When the (001) surface of Sc5CN4 (space group I4/m) (9.0 Å film) is calculated with rev-vdW-DF2, the density of states within about 0.2 eV of the Fermi level is 0.412 states/eV per atom.
When the (100) surface of NbMo2Al8 (space group C2/m) (13.6 Å film) is calculated with r2SCAN+D3(BJ)-ATM+SOC, the density of states within about 0.2 eV of the Fermi level is 0.346 states/eV per atom.
When the (010) facet of Gd-Sn compound GdSn2 (space group Cmcm) (8.1 Å thick film) is calculated with v2-sregTM, the work function is 4.11 eV.
We ran WC on the Rh-Pd-Cu compound RhPdCu6 (space group P4/mmm) and found that its density of states within about 0.4 eV of the Fermi level is 0.667 states/eV per atom.
When a substitutional Cd impurity at the Ir site (12-fold site) in iridium silicide Ir3Si (space group I4/mcm) (4.17% Cd-doped) is calculated with MS-PBEl, the density of states within about 0.4 eV of the Fermi level is 0.508 states/eV per atom.
We ran PET-OMat-S (machine-learned potential) on the Ti-Fe-Pt compound TiFePt2 (space group I4/mmm) and found that its shear modulus (Hill average) is 97.44 GPa, its Young's modulus (Hill average) is 243.2 GPa, its elastic constant C11 is 230.5 GPa, its elastic constant C12 is 128.3 GPa, its elastic constant C13 is 107.8 GPa and its elastic constant C33 is 301.9 GPa.
When Ga4AlP3Sb2 (space group Cm) is calculated with hybrid DFT (HSE06), the calculated widest gap near the Fermi level is 1.195 eV and the calculated gap between filled and empty levels is 1.195 eV.
When Pb4S2SeTe (space group C2/m) is calculated with DFT (LDA), the calculated smallest direct gap is 0.488 eV.
We ran DFT (LDA) on a neutral Sn antisite on the Te site (site 2 of 2) in Sn4S3Se3Te2 (space group Pm) (24-atom simulation cell) and found that its density of states within about 0.4 eV of the Fermi level is 0.247 states/eV per atom.
When a neutral Pb antisite on the Sn site (site 1 of 2) in lead tin selenide PbSn3Se4 (space group Cmmm) (pure-element reservoirs, 32-atom supercell) is calculated with SevenNet-l3i5 (machine-learned potential), the formation energy is -0.26 eV.
We ran hybrid DFT (HSE06) on the (10-10) facet of palladium nickel fluoride PdNiF6 (space group R-3) (4.3 Å thick film) and found that its net magnetic moment is 0.42 μB per atom.
We ran r2SCAN+D3(BJ)-ATM on FrVTe2 (space group C2/c) (remark: doubtful: it includes the strain energy of another functional's geometry) and found that its formation energy is -0.78 eV per atom.
We ran HISS on Ca2Al7Ga (space group C222) (remark: doubtful: it includes the strain energy of another functional's geometry) and found that its energy of mixing from CaAl4 and CaGa4 in the I4/mmm structure is 8.584 meV/atom.
We ran hybrid DFT (HSE06) on the Ba-Sr-Pd-Ag compound BaSrPdAg (space group C2) and found that its density of states within about 0.4 eV of the Fermi level is 0.443 states/eV per atom.
When the (11-20) facet of palladium monoselenide (PdSe) (space group R3m) (21.2 Å thick film) is calculated with DFT (r2SCAN), the mean distance to the nearest neighbour is 2.522 Å, the distance between the film's outermost nuclei is 19.85 Å and the shortest distance between two atoms is 2.483 Å.
When Zr3Pd4Sb4 (space group I-42m) is calculated with DFT (r2SCAN), the lattice constant a is 6.346 Å and the lattice constant c is 12.52 Å.